Relaxed structures from a DFT study of Sn on Si's site at the Si core of the Lomer edge dislocation in SiC (F-43m)

They can include metastable forms and reference structures, such as a clean host or a free molecule. Learned potentials proposed many of the starting structures, and made any amorphous part.

The defect in the dipole's cell (C280Si279Sn, charge +2), relaxed in r2SCAN:
560
Lattice="15.3561 -15.482 -1.5404 15.3562 15.482 1.5401 0 0 12.3218" pbc="T T T"
Si 15.319 -13.822 0.002
C 13.916 -12.656 0.001
C 16.97 -12.728 0.001
Si 15.747 -9.399 0.001
Si 18.821 -9.438 -0.001
Si 12.74 -9.323 0.001
Si 9.73 -9.21 0.001
C 14.276 -8.267 -0.001
C 17.309 -8.302 -0.001
C 20.415 -8.328 -0.012
C 8.189 -8.196 0.001
C 11.272 -8.21 0
Si 6.647 -5.164 0
Si 9.727 -5.165 0
Si 12.737 -5.076 -0.001
Si 15.732 -4.99 -0.001
Si 18.819 -4.945 -0.002
Si 21.967 -4.877 -0.001
Si 25.123 -4.877 0
C 8.188 -4.182 0
C 5.176 -4.062 0.001
C 11.2 -4.061 -0.001
C 14.165 -3.905 -0.001
C 17.213 -3.856 -0.002
C 20.338 -3.787 -0.001
C 26.751 -3.788 0.001
C 23.545 -3.69 0
Si 7.035 -1.049 -0.004
Si 9.34 -1.048 -0.005
Si 4.176 -0.684 -0.004
Si 12.197 -0.682 -0.006
Si 1.13 -0.583 0.002
Si 15.245 -0.582 -0.002
Si 18.352 -0.517 -0.002
Si 28.737 -0.517 0.002
Si 21.549 -0.368 -0.001
Si 25.542 -0.368 0.001
C 8.19 2.243 1.385
C 15.07 -14.906 1.542
Si 14.073 -11.568 1.542
Si 17.114 -11.631 1.541
C 18.731 -10.559 1.541
C 15.655 -10.492 1.54
C 12.674 -10.378 1.541
Si 8.188 -7.184 1.541
Si 11.275 -7.19 1.541
Si 14.289 -7.199 1.54
Si 17.324 -7.191 1.54
Si 20.429 -7.192 1.54
Si 23.545 -7.201 1.54
C 6.64 -6.178 1.541
C 9.736 -6.178 1.541
C 12.78 -6.12 1.54
C 15.786 -6.081 1.539
C 18.862 -6.068 1.54
C 21.987 -6.03 1.54
Si 8.188 -3.179 1.539
Si 5.249 -3.021 1.541
Si 11.125 -3.021 1.539
Si 14.038 -2.822 1.539
Si 17.094 -2.758 1.539
Si 20.255 -2.667 1.539
Si 26.835 -2.667 1.542
Si 23.546 -2.538 1.541
C 6.771 -2.054 1.539
C 9.605 -2.054 1.537
C 3.93 -1.759 1.541
C 12.445 -1.758 1.539
C 15.463 -1.667 1.539
C 18.558 -1.609 1.539
C 28.531 -1.61 1.542
C 21.771 -1.478 1.54
C 25.318 -1.479 1.541
Si 6.243 1.405 1.516
Si 10.132 1.407 1.514
Si 3.056 1.596 1.542
Si 13.319 1.598 1.539
Si 16.413 1.66 1.539
Si 19.437 1.754 1.539
Si 27.652 1.754 1.542
Si 22.257 2.079 1.539
Si 24.834 2.079 1.542
C 4.793 2.651 1.542
C 11.583 2.651 1.54
C 14.763 2.753 1.54
C 17.818 2.826 1.54
C 20.705 3.044 1.54
C 26.385 3.043 1.541
C 23.545 3.32 1.54
Si 6.593 5.981 1.527
Si 9.784 5.982 1.528
Si 12.911 6.045 1.539
Si 15.985 6.084 1.541
Si 18.993 6.16 1.54
Si 22.002 6.273 1.54
C 8.188 7.116 1.54
C 11.318 7.154 1.529
C 14.424 7.18 1.541
C 17.457 7.215 1.542
C 20.461 7.273 1.541
Si 18.995 10.407 1.541
Si 12.914 10.537 1.54
Si 16 10.492 1.542
C 14.52 11.625 1.542
C 17.567 11.576 1.542
Si 15.319 -13.822 3.083
C 13.916 -12.656 3.081
C 16.97 -12.728 3.081
Si 15.747 -9.399 3.081
Si 18.821 -9.438 3.082
Si 12.74 -9.323 3.081
Si 9.73 -9.21 3.081
C 14.276 -8.267 3.08
C 17.309 -8.302 3.081
C 20.415 -8.328 3.093
C 8.189 -8.196 3.081
C 11.272 -8.21 3.081
Si 6.648 -5.163 3.081
Si 9.727 -5.164 3.081
Si 12.736 -5.075 3.08
Si 15.732 -4.989 3.08
Si 18.819 -4.945 3.081
Si 21.967 -4.877 3.081
Si 25.123 -4.877 3.082
C 8.188 -4.18 3.081
C 5.177 -4.06 3.082
C 11.2 -4.06 3.08
C 14.165 -3.905 3.079
C 17.213 -3.856 3.08
C 20.338 -3.787 3.08
C 26.751 -3.788 3.082
C 23.545 -3.69 3.081
Si 7.038 -1.051 3.081
Si 9.337 -1.05 3.08
Si 4.184 -0.679 3.082
Si 12.189 -0.678 3.08
Si 1.131 -0.583 3.083
Si 15.243 -0.582 3.079
Si 18.352 -0.517 3.079
Si 28.737 -0.517 3.082
Si 21.548 -0.368 3.08
Si 25.542 -0.368 3.082
C 5.908 0.372 3.082
C 10.467 0.373 3.08
C 2.804 0.515 3.082
C 13.572 0.515 3.08
C 16.662 0.577 3.08
C 19.761 0.673 3.08
C 27.328 0.672 3.082
C 22.729 1.066 3.08
C 24.361 1.066 3.082
Sn 8.188 3.581 3.08
Si 4.873 3.775 3.081
Si 11.503 3.775 3.08
Si 14.618 3.851 3.08
Si 17.66 3.915 3.08
Si 20.611 4.095 3.08
Si 26.479 4.095 3.082
Si 23.545 4.283 3.081
C 6.442 4.902 3.081
C 9.934 4.902 3.081
C 13.002 4.922 3.081
C 16.078 4.99 3.081
C 19.059 5.104 3.081
C 22.015 5.268 3.08
C 25.075 5.267 3.081
Si 11.304 8.291 3.081
Si 14.409 8.291 3.082
Si 17.443 8.284 3.082
Si 20.457 8.294 3.081
C 12.871 9.414 3.082
C 15.946 9.4 3.082
C 18.953 9.362 3.082
C 9.746 9.452 3.081
Si 14.639 12.724 3.082
Si 17.693 12.659 3.082
C 16.269 13.814 3.083
C 15.068 -14.906 4.623
Si 14.078 -11.568 4.622
Si 17.128 -11.633 4.621
C 18.762 -10.562 4.62
C 15.666 -10.492 4.62
C 12.678 -10.378 4.621
Si 8.187 -7.184 4.621
Si 11.275 -7.19 4.621
Si 14.29 -7.199 4.621
Si 17.325 -7.191 4.622
Si 20.428 -7.191 4.627
Si 23.545 -7.203 4.622
C 6.64 -6.178 4.621
C 9.736 -6.178 4.621
C 12.78 -6.12 4.62
C 15.787 -6.081 4.62
C 18.862 -6.066 4.624
C 21.988 -6.03 4.622
Si 8.188 -3.179 4.622
Si 5.249 -3.021 4.623
Si 11.125 -3.021 4.621
Si 14.038 -2.822 4.62
Si 17.094 -2.758 4.62
Si 20.255 -2.667 4.62
Si 26.835 -2.667 4.623
Si 23.546 -2.538 4.621
C 6.771 -2.054 4.624
C 9.605 -2.054 4.623
C 3.93 -1.759 4.623
C 12.445 -1.757 4.621
C 15.463 -1.667 4.62
C 18.558 -1.609 4.62
C 28.531 -1.61 4.623
C 21.771 -1.478 4.62
C 25.318 -1.479 4.622
Si 6.243 1.406 4.647
Si 10.131 1.407 4.646
Si 3.056 1.596 4.622
Si 13.318 1.598 4.62
Si 16.413 1.661 4.62
Si 19.437 1.754 4.62
Si 27.652 1.754 4.623
Si 22.256 2.079 4.62
Si 24.834 2.079 4.622
C 4.793 2.651 4.621
C 11.583 2.651 4.62
C 14.763 2.753 4.621
C 17.818 2.826 4.621
C 20.705 3.044 4.62
C 26.385 3.043 4.621
C 23.545 3.32 4.621
Si 6.593 5.981 4.634
Si 9.784 5.982 4.634
Si 12.911 6.045 4.623
Si 15.985 6.084 4.621
Si 18.993 6.16 4.62
Si 22.002 6.273 4.621
C 8.188 7.116 4.621
C 11.318 7.154 4.633
C 14.424 7.18 4.623
C 17.457 7.215 4.622
C 20.461 7.273 4.621
Si 18.995 10.408 4.622
Si 12.915 10.537 4.623
Si 16.001 10.493 4.623
C 14.52 11.625 4.623
C 17.568 11.576 4.623
C 8.19 2.243 4.776
Si 15.319 -13.822 6.163
C 13.916 -12.655 6.162
C 16.97 -12.727 6.162
Si 15.752 -9.399 6.161
Si 18.831 -9.442 6.161
Si 12.742 -9.324 6.162
Si 9.731 -9.21 6.161
C 20.433 -8.351 6.16
C 14.279 -8.268 6.16
C 17.315 -8.305 6.16
C 8.188 -8.197 6.161
C 11.273 -8.21 6.161
Si 6.647 -5.165 6.162
Si 9.727 -5.165 6.161
Si 12.737 -5.076 6.16
Si 15.733 -4.99 6.16
Si 18.819 -4.945 6.162
Si 21.968 -4.877 6.162
Si 25.122 -4.877 6.163
C 8.188 -4.182 6.162
C 5.176 -4.062 6.163
C 11.2 -4.062 6.16
C 14.165 -3.905 6.16
C 17.213 -3.856 6.161
C 20.339 -3.787 6.161
C 26.75 -3.788 6.163
C 23.545 -3.689 6.162
Si 7.034 -1.049 6.167
Si 9.34 -1.048 6.165
Si 4.176 -0.684 6.168
Si 12.196 -0.682 6.166
Si 1.13 -0.582 6.163
Si 15.244 -0.581 6.16
Si 18.352 -0.516 6.16
Si 28.737 -0.517 6.163
Si 21.548 -0.367 6.16
Si 25.542 -0.367 6.163
C 5.883 0.358 6.176
C 10.493 0.358 6.174
C 2.8 0.514 6.163
C 13.576 0.515 6.161
C 16.664 0.577 6.16
C 19.761 0.673 6.16
C 27.328 0.672 6.163
C 22.729 1.067 6.16
C 24.361 1.066 6.162
Si 8.189 3.55 6.196
Si 4.912 3.761 6.161
Si 11.465 3.761 6.16
Si 14.604 3.849 6.16
Si 17.655 3.915 6.16
Si 20.609 4.095 6.16
Si 26.481 4.095 6.162
Si 23.545 4.284 6.161
C 6.599 4.778 6.157
C 9.778 4.779 6.157
C 12.971 4.92 6.16
C 16.067 4.989 6.161
C 19.056 5.104 6.161
C 22.014 5.267 6.161
C 25.076 5.267 6.161
Si 11.305 8.292 6.168
Si 14.408 8.291 6.163
Si 17.443 8.284 6.162
Si 20.456 8.294 6.161
C 12.871 9.416 6.166
C 15.945 9.4 6.163
C 18.952 9.362 6.163
C 9.745 9.451 6.163
Si 14.639 12.724 6.164
Si 17.692 12.659 6.163
C 16.269 13.814 6.163
C 15.069 -14.906 7.703
Si 14.078 -11.567 7.703
Si 17.128 -11.633 7.702
C 18.762 -10.562 7.702
C 15.666 -10.492 7.701
C 12.678 -10.378 7.701
Si 8.187 -7.185 7.701
Si 11.276 -7.19 7.701
Si 14.292 -7.2 7.701
Si 17.328 -7.193 7.701
Si 20.437 -7.203 7.701
Si 23.545 -7.206 7.701
C 6.64 -6.18 7.702
C 9.737 -6.18 7.701
C 12.782 -6.121 7.7
C 15.789 -6.083 7.7
C 18.868 -6.073 7.7
C 21.989 -6.033 7.701
Si 8.188 -3.182 7.703
Si 5.248 -3.022 7.704
Si 11.126 -3.022 7.701
Si 14.04 -2.824 7.701
Si 17.094 -2.757 7.7
Si 20.256 -2.666 7.7
Si 26.834 -2.666 7.703
Si 23.546 -2.537 7.702
C 6.771 -2.057 7.705
C 9.605 -2.057 7.703
C 3.927 -1.763 7.705
C 12.448 -1.762 7.702
C 15.463 -1.667 7.7
C 18.558 -1.609 7.7
C 28.531 -1.61 7.703
C 21.771 -1.477 7.701
C 25.318 -1.478 7.702
Si 6.233 1.43 7.708
Si 10.14 1.431 7.707
Si 3.053 1.598 7.703
Si 13.322 1.598 7.7
Si 16.413 1.661 7.7
Si 19.437 1.755 7.7
Si 27.653 1.754 7.703
Si 22.256 2.08 7.7
Si 24.834 2.08 7.703
C 8.189 2.404 7.729
C 4.781 2.653 7.702
C 11.595 2.652 7.702
C 14.763 2.755 7.701
C 17.817 2.827 7.701
C 20.705 3.044 7.701
C 26.385 3.044 7.702
C 23.545 3.32 7.701
Si 6.625 5.946 7.701
Si 9.752 5.947 7.701
Si 12.901 6.04 7.701
Si 15.98 6.083 7.701
Si 18.991 6.16 7.701
Si 22.001 6.273 7.701
C 8.188 7.112 7.701
C 11.3 7.131 7.701
C 14.417 7.176 7.702
C 17.454 7.214 7.702
C 20.46 7.272 7.701
Si 18.994 10.407 7.703
Si 12.914 10.537 7.705
Si 16 10.492 7.703
C 14.519 11.625 7.704
C 17.567 11.575 7.703
Si 15.319 -13.822 9.243
C 13.916 -12.655 9.242
C 16.97 -12.727 9.242
Si 15.752 -9.399 9.242
Si 18.831 -9.442 9.242
Si 12.742 -9.324 9.242
Si 9.731 -9.21 9.242
C 20.433 -8.351 9.242
C 14.279 -8.268 9.241
C 17.315 -8.305 9.241
C 8.188 -8.197 9.242
C 11.273 -8.21 9.241
Si 6.647 -5.166 9.242
Si 9.728 -5.167 9.241
Si 12.738 -5.077 9.24
Si 15.734 -4.991 9.24
Si 18.82 -4.945 9.238
Si 21.968 -4.877 9.24
Si 25.122 -4.877 9.241
C 8.188 -4.185 9.242
C 5.175 -4.064 9.243
C 11.201 -4.063 9.24
C 14.167 -3.907 9.24
C 17.214 -3.856 9.239
C 20.339 -3.787 9.24
C 26.75 -3.788 9.242
C 23.545 -3.69 9.241
Si 7.036 -1.047 9.242
Si 9.339 -1.047 9.241
Si 4.178 -0.682 9.243
Si 12.195 -0.681 9.241
Si 1.13 -0.583 9.244
Si 15.244 -0.582 9.24
Si 18.352 -0.516 9.24
Si 28.737 -0.517 9.243
Si 21.548 -0.367 9.24
Si 25.542 -0.367 9.243
C 5.896 0.37 9.242
C 10.479 0.37 9.241
C 2.801 0.515 9.243
C 13.575 0.515 9.241
C 16.663 0.577 9.241
C 19.761 0.673 9.241
C 27.328 0.672 9.243
C 22.729 1.067 9.241
C 24.361 1.067 9.243
Si 8.188 3.579 9.242
Si 4.91 3.762 9.242
Si 11.465 3.762 9.241
Si 14.604 3.85 9.241
Si 17.654 3.915 9.241
Si 20.609 4.095 9.241
Si 26.481 4.095 9.243
Si 23.545 4.284 9.242
C 6.598 4.783 9.242
C 9.779 4.784 9.242
C 12.97 4.92 9.242
C 16.066 4.99 9.242
C 19.055 5.104 9.242
C 22.014 5.268 9.241
C 25.076 5.267 9.242
Si 11.295 8.279 9.242
Si 14.404 8.289 9.242
Si 17.441 8.283 9.242
Si 20.455 8.293 9.241
C 9.744 9.449 9.242
C 12.865 9.409 9.243
C 15.943 9.398 9.243
C 18.951 9.361 9.243
Si 14.639 12.725 9.243
Si 17.69 12.657 9.244
C 16.269 13.814 9.244
C 15.068 -14.906 10.783
Si 14.078 -11.568 10.783
Si 17.128 -11.633 10.783
C 18.762 -10.562 10.783
C 15.666 -10.492 10.782
C 12.678 -10.378 10.782
Si 8.187 -7.185 10.782
Si 11.275 -7.19 10.782
Si 14.29 -7.199 10.781
Si 17.325 -7.191 10.78
Si 20.428 -7.191 10.775
Si 23.545 -7.203 10.78
C 6.64 -6.179 10.783
C 9.737 -6.18 10.782
C 12.781 -6.121 10.781
C 15.787 -6.082 10.78
C 18.862 -6.066 10.777
C 21.988 -6.03 10.78
Si 8.188 -3.182 10.78
Si 5.248 -3.022 10.782
Si 11.127 -3.023 10.78
Si 14.04 -2.825 10.779
Si 17.094 -2.758 10.78
Si 20.256 -2.667 10.78
Si 26.834 -2.667 10.783
Si 23.546 -2.538 10.782
C 6.771 -2.057 10.78
C 9.605 -2.057 10.778
C 3.927 -1.763 10.781
C 12.449 -1.762 10.778
C 15.464 -1.667 10.78
C 18.558 -1.609 10.78
C 28.53 -1.61 10.783
C 21.771 -1.478 10.781
C 25.318 -1.479 10.783
Si 6.233 1.43 10.777
Si 10.14 1.431 10.775
Si 3.053 1.597 10.783
Si 13.322 1.598 10.781
Si 16.413 1.661 10.78
Si 19.437 1.755 10.78
Si 27.653 1.754 10.784
Si 22.256 2.08 10.78
Si 24.834 2.08 10.783
C 8.189 2.404 10.755
C 4.781 2.652 10.782
C 11.595 2.652 10.781
C 14.763 2.755 10.781
C 17.817 2.827 10.781
C 20.705 3.044 10.781
C 26.385 3.044 10.782
C 23.545 3.32 10.782
Si 6.625 5.946 10.783
Si 9.752 5.947 10.783
Si 12.901 6.04 10.782
Si 15.98 6.083 10.782
Si 18.991 6.16 10.781
Si 22.001 6.273 10.781
C 8.188 7.112 10.782
C 11.3 7.131 10.783
C 14.417 7.176 10.783
C 17.454 7.214 10.783
C 20.46 7.272 10.782
Si 18.994 10.406 10.783
Si 12.914 10.537 10.781
Si 15.999 10.491 10.783
C 14.519 11.625 10.782
C 17.565 11.574 10.783
C 5.883 0.357 12.309
C 10.493 0.358 12.307
C 2.8 0.514 12.323
C 13.576 0.515 12.321
C 16.664 0.577 12.321
C 19.761 0.672 12.321
C 27.328 0.672 12.323
C 22.729 1.066 12.321
C 24.361 1.066 12.323
Si 8.189 3.55 12.288
Si 4.912 3.76 12.323
Si 11.465 3.761 12.322
Si 14.604 3.849 12.322
Si 17.655 3.915 12.321
Si 20.609 4.095 12.321
Si 26.481 4.095 12.323
Si 23.545 4.284 12.322
C 6.599 4.778 12.327
C 9.778 4.779 12.326
C 12.971 4.92 12.323
C 16.067 4.989 12.323
C 19.056 5.104 12.323
C 22.014 5.267 12.322
C 25.076 5.267 12.322
Si 11.305 8.292 12.316
Si 14.407 8.291 12.322
Si 17.442 8.284 12.323
Si 20.456 8.293 12.322
C 12.871 9.415 12.319
C 15.945 9.4 12.323
C 18.952 9.361 12.324
C 9.745 9.451 12.321
Si 14.638 12.724 12.323
Si 17.69 12.657 12.322
C 16.268 13.813 12.324
